{"compound": "ScNiZn", "space_group": "Cmcm", "system": "(011) surface, no spin", "method": "DFT (r2SCAN)", "vacuum work function [eV]": 3.61}
{"compound": "Sn3As4", "space_group": "P-43m", "system": "temperature: 900, bands: hse06, carriers: holes, doping: 19", "method": "AMSET without the carriers' screening of phonons (r2SCAN's bands fitted to HSE06's, with spin-orbit coupling)", "intrinsic hole–polar-phonon scattering rate at 900 K [per ps]": 36.0, "AMSET-predicted Seebeck coefficient α at n_h = 10¹⁹ cm⁻³ and T = 900 K [uV/K]": 541, "p-type power factor anisotropy at 900 K (AMSET, best-axis peak over worst-axis value at the same doping)": 1.0}
{"compound": "PbSi2O6", "space_group": "P-31m, no. 162", "method": "G0W0 with the Bethe-Salpeter equation (from r2SCAN)", "lowest direct exciton energy (G0W0+BSE) [eV]": 3.24, "calculated excitonic binding energy entering the optical bandgap [eV]": 0.23}
{"compound": "MgCd3Si4P8", "space_group": "Cc", "system": "gap: HSE06, wavelength: 589, thickness: 500", "method": "r2SCAN with independent particles and HSE06's gap, at long wavelengths", "static refractive index in the independent-particle approximation": 2.94, "static birefringence Δn (IPA)": 0.037}
{"compound": "CaTi3N4", "space_group": "P63/mmc, no. 194", "method": "DFT (r2SCAN)", "E_form [eV/atom]": -1.77}
{"compound": "kesterite-type Ag2ZnGeS4", "method": "hybrid DFT (HSE06)", "calculated E_g (direct) [eV]": 2.15, "experimental value": "Ag2ZnGeS4 (tetragonal, I-42m): band gap = 2.5 eV"}
{"compound": "CaPt3O6", "space_group": "C2/m, no. 12", "method": "DFT (r2SCAN)", "degree of cancellation of the positive thermal expansivity contribution by negative-γ phonon modes at room temperature (r2SCAN meta-GGA) [%]": 2, "fully quasi-harmonic mean linear thermal expansivity at room temperature computed with r2SCAN [ppm/K]": 6.6}
{"compound": "Li2FeInO4", "space_group": "I-4m2, no. 119", "method": "r2SCAN+U", "D_calc [g cm⁻³]": 5.16, "E_hull (compound itself excluded from the hull) [meV/atom]": 29}
{"compound": "Ge5Se6", "space_group": "C2/m, no. 12", "method": "DFT (r2SCAN)", "E_form [eV/atom]": -0.15}
{"compound": "AlBO3", "space_group": "Cc, no. 9", "method": "DFT (r2SCAN)", "E_form [eV/atom]": -2.85}
{"compound": "Li8Al16Nb5V3N32", "space_group": "P1, no. 1", "method": "SCAN", "E_form [eV/atom]": -1.35}
{"compound": "CuGaS2", "space_group": "Pna21, no. 33", "system": "bands: hse06, direction: fastest, kelvin: 300, field: 100, length: 50, alpha: 1.21", "method": "ensemble Monte Carlo (on r2SCAN's valleys corrected by HSE06, with an input set by hand)", "remark": "with an input chosen by hand", "average electron transit velocity for the first 50 nm traveled in a 100 kV/cm field [10⁷ cm/s]": 2.57, "longitudinal electron mobility (∥ E, Monte Carlo) [cm²/Vs]": 1000}
{"compound": "SnMoO2F6", "space_group": "Amm2", "method": "r2SCAN+U+rVV10", "compression modulus [GPa]": 58}
{"compound": "Rb2SnTe4", "space_group": "Pnma", "system": "temperature: 300", "method": "Boltzmann equation in PET-MAD, on a structure that the potential relaxed and DFT didn't", "relative coherence contribution to the lattice thermal conductivity at room temperature (BTE, machine-learned potential) [%]": 42.00, "Γ_4ph/Γ_total of heat-carrying modes (300 K, BTE, ML potential) [%]": 15.0, "phonon mean free path at 50% cumulative lattice thermal conductivity at room temperature (BTE, machine-learning potential) [nm]": 4.5, "lattice thermal conductivity along the a axis at room temperature from the Boltzmann transport equation with a machine learning interatomic potential [W m⁻¹ K⁻¹]": 0.18, "MLIP-based phonon thermal conductivity in the b direction at room temperature from Boltzmann transport theory [W m⁻¹ K⁻¹]": 0.30, "MLIP-based BTE lattice thermal conductivity along c at room temperature [W m⁻¹ K⁻¹]": 0.21}
{"compound": "ZrNbC2", "space_group": "P4/nmm, no. 129", "method": "isotropic Eliashberg theory in PBEsol", "superconducting transition temperature from isotropic Eliashberg theory [K]": 10.2}
{"compound": "BaGaC3", "space_group": "P6/mmm, no. 191", "system": "spin-orbit: if heavy", "method": "phonons alone in r2SCAN, at 300 K", "ρ_ph(300 K) [μΩ·cm]": 29.70, "conduction-electron mean free path at room temperature calculated with r2SCAN plus any correction for spin-orbit interaction [nm]": 8.8}
{"compound": "PtSi2", "space_group": "Pnnm, no. 58", "method": "DFT (r2SCAN)", "D_calc [g cm⁻³]": 8.70, "E_hull (compound itself excluded from the hull) [meV/atom]": 42, "energy of cohesion [eV/atom]": 5.42, "N(E_F) [per eV per atom]": 0.33}
{"compound": "Cd2GeSiP4", "space_group": "I-4, no. 82", "system": "carriers: holes", "method": "PBEsol, with HSE06's band energies", "relative contribution of acoustic modes to the resistivity of holes, to the nearest 5% [%]": 10, "m*_DOS,h (HSE06 bands) [m_0]": 0.44}
{"compound": "Rb2In6As4Se", "space_group": "Fmm2", "method": "r2SCAN+rVV10", "magnetic moment per atom [μB per atom]": 0.00}
{"compound": "Cd4SeS3", "space_group": "P-43m, no. 215", "method": "DFT (r2SCAN)", "volume per atom [Å³/atom]": 26.2}
{"compound": "Hf3Ti4GeO16", "space_group": "P2/c, no. 13", "method": "DFT (r2SCAN)", "volume per atom [Å³/atom]": 10.4}
{"compound": "CaHf2O5", "space_group": "P21/c, no. 14", "method": "DFT (r2SCAN)", "compression modulus [GPa]": 196}
{"compound": "HfFe6Sn6", "space_group": "P6/mmm, no. 191", "method": "DFT (r2SCAN)", "calculated energy gap [eV]": 0.00}
{"compound": "Ca3Be3Te2O12", "space_group": "Ia-3d, no. 230", "method": "hybrid DFT (HSE06)", "calculated E_g (direct) [eV]": 5.38}
{"compound": "Ba2Pd", "space_group": "P42/mnm", "system": "(210) surface", "method": "DFT (PBEsol)", "specific surface energy [J m-2]": 0.53}
{"compound": "LiNiSi", "space_group": "Pnma", "method": "DFT (r2SCAN)", "volume per atom [Å³/atom]": 13.0}
{"compound": "PtHfO4", "space_group": "Cmmm, no. 65", "system": "temperature: 300, mass of: Pt, mass: 28.0", "method": "Boltzmann equation in PET-MAD, on a structure that the potential relaxed and DFT didn't, with Pt's mass set to 28", "direction-averaged lattice thermal conductivity κ_lat at room temperature from the phonon BTE with a machine learning potential and one element's atomic mass altered [W m⁻¹ K⁻¹]": 38.60, "largest principal value of the MLIP-BTE lattice thermal conductivity tensor at room temperature after mass substitution on one element [W m⁻¹ K⁻¹]": 59.99, "phonon thermal conductivity κ_ph in the lowest-κ direction at room temperature, from the Boltzmann equation with an ML potential and a modified mass for one element [W m⁻¹ K⁻¹]": 22.33, "κ_lat anisotropy (max/min) at room temperature from the phonon BTE using an ML potential, with mass substitution on one element": 2.69, "average κ_L at room temperature without isotope scattering (MLIP, BTE, one element's mass altered) [W m⁻¹ K⁻¹]": 38.99, "average fractional linewidth Γ/ω at room temperature from the ML-potential phonon BTE with a fictitious mass for one atomic species [%]": 0.92}
{"compound": "Fe6Co2Sn", "space_group": "R-3", "method": "DFT (r2SCAN)", "maximum local magnetic moment [Bohr magnetons]": 2.79, "magnetization [T]": 2.04, "absolute DOS spin polarization at E_F [%]": 27, "E(lowest non-FM order) − E(FM) [meV per magnetic atom]": 285}
{"compound": "BeCN2", "space_group": "Cmc21, no. 36", "method": "hybrid DFT (HSE06)", "E_form [eV/atom]": -0.54}
{"compound": "(100)-oriented Li2BaGeS4 surface", "space_group": "I-42m, no. 121", "method": "DFT (r2SCAN)", "ionization energy [eV]": 6.35}
{"compound": "MgZnAs2", "space_group": "Pca21", "method": "r2SCAN+rVV10", "D_calc [g cm⁻³]": 4.81, "energy of cohesion [eV/atom]": 2.78}
{"compound": "Mg6Cd2SeS7", "space_group": "P-4m2", "method": "DFT (r2SCAN)", "phononic thermal conductivity κ_ph parallel to the crystallographic a axis at room temperature from the BTE at the r2SCAN level [W m⁻¹ K⁻¹]": 11.03, "lattice thermal conductivity along the b axis at room temperature (BTE, r2SCAN) [W m⁻¹ K⁻¹]": 11.03, "lattice contribution to the c-axis thermal conductivity at room temperature from Boltzmann transport theory at the r2SCAN level [W m⁻¹ K⁻¹]": 3.55, "r2SCAN BTE mean free path Λ_50 at 50% thermal conductivity accumulation at room temperature [nm]": 29.6, "isotropic average of the lattice thermal conductivity tensor at room temperature without isotopic disorder (phonon Boltzmann equation, r2SCAN meta-GGA) [W m⁻¹ K⁻¹]": 8.90, "r2SCAN BTE 4ph share of heat-carrying phonon scattering at room temperature [%]": 12.6}